DFT results

perovskite SrTiO3 with 2 Ca for Sr in 8 formula units, one quasi-random cell, stress-free, space group Pmm2, pseudocubic axes a ≤ b ≤ c by LDA (remark: not checked against measurements) => unit cell parameter a 3.825 Å, b 3.831 Å, length of lattice vector c 3.858 Å, volume per formula unit 56.52 Å3
perovskite SrHfO3 with 1 Sr vacancy and 1 O vacancy in 8 formula units, lowest arrangement found, stress-free, space group Pm, pseudocubic axes a ≤ b ≤ c by PBEsol (remark: not checked against measurements) => unit cell parameter a 4.064 Å, b 4.071 Å, length of lattice vector c 4.089 Å, volume per formula unit 67.66 Å3, mean metal–anion–metal bridging angle between octahedra 158.9 °, maximum lattice angle deviation from 90° 0.5 °